Computed values

At the hybrid DFT (HSE06) level, CoNbRh₂ [Ama2, No. 40] shows an E_f of -0.31 eV/atom.

According to DFT (r2SCAN), Cd3SeTe2 [P-3m1] has an average volume per atom of 26.5 Å3/atom.

According to HISS, Co₂Ni₃Pd₂ [Cm, No. 8] has a D(E) averaged from about 0.2 eV below to about 0.2 eV above E_F of 0.299 states/eV per atom, a spin polarization P close to the Fermi level of -28.12 % and a maximum local spin moment of 2.491 μ_B.

At the PET-OMat-S (machine-learned potential) level, C₃TaVW₂ [R3m, No. 160] shows a compression modulus of 286 GPa.